First-principles data

Compound & Space group & Theory & Result \\
\hline
BaTb$_{2}$Mn$_{2}$O$_{7}$ (barium terbium manganese oxide) & #12 & r2SCAN+U & unscreened plasma frequency 2.09 eV; root mean square (RMS) electron velocity on the Fermi surface 4.94 ×10⁵ m/s; figure of merit ρ$_{0λ}$ 58.8 ×10⁻¹⁶ Ω m²; minimum plasma energy ħω_p 0.14 eV; largest intraband plasma frequency 2.67 eV; best-axis ρλ 38.1 ×10⁻¹⁶ Ω m² \\
CuGaBrCl$_{3}$ & #1 & r2SCAN+rVV10 & electron band mass 0.50 m0 \\